crystal; symmetry; system; functional; result
S5 Se1 W3; Cm, no. 8; -; PBE+D3(BJ); "a 16.50 Å; unit-cell edge length b 3.177 Å; unit cell dimension c 6.371 Å; D_calc 8.210 g/cc; average nearest-neighbor distance ⟨dNN⟩ 2.420 Å; cell angle beta (conventional cell) 106.6 °"
Al1 As3 Ga2; Cm, no. 8; under -1.6% of biaxial strain in the (10-10) plane ({211} on the underlying cubic axes); PBE; "a 7.094 Å; unit-cell edge length b 4.006 Å; unit cell dimension c 9.808 Å"
C1 Hf2 N1 Zr1; R3m, no. 160; B_N, 1 in 7; PBE; "a 3.290 Å; unit cell dimension c 23.72 Å; average distance from the impurity site to the 6 nearest atoms 2.340 Å; relative variation of the volume per atom 0.986 %"
SiGe; Imm2; P substituting for Ge, under -1.2% of biaxial strain in the (110) plane, 1 in 16; PBE; "a 3.921 Å; unit-cell edge length b 3.987 Å; unit cell dimension c 5.545 Å; average distance from the impurity site to the 4 nearest atoms 2.359 Å; relative variation of the volume per atom -0.086 %"
Tl2Ga2Se3Te; P3m1; Mg substituting for Tl (next to 3 Te and 1 Tl), 25% Mg; PBE+D3(BJ); "a 3.951 Å; unit cell dimension c 16.36 Å; average distance from the impurity site to the 4 nearest atoms 2.764 Å; relative variation of the volume per atom -3.129 %"
ordered Sn0.125Si0.875C; Cm, no. 8; N_C (site 5 of 8), 12.5% N; r2SCAN; "a 21.15 Å; unit-cell edge length b 3.132 Å; unit cell dimension c 5.442 Å; average distance from the impurity site to the 4 nearest atoms 1.961 Å; relative variation of the volume per atom -0.596 %"
As2 Li5 N1 Ti1; P4/mmm, no. 123; Zr_Ti, 1 in 4; PBEsol; "a 5.518 Å; unit cell dimension c 4.079 Å; average distance from the impurity site to the 2 nearest atoms 2.124 Å; relative variation of the volume per atom 3.150 %"
ordered Ge0.125Si0.875; R3, no. 146; Bi_Ge, 1 in 4; r2SCAN; "a 9.535 Å; unit cell dimension c 5.790 Å; average distance from the impurity site to the 4 nearest atoms 2.687 Å; relative variation of the volume per atom 2.039 %"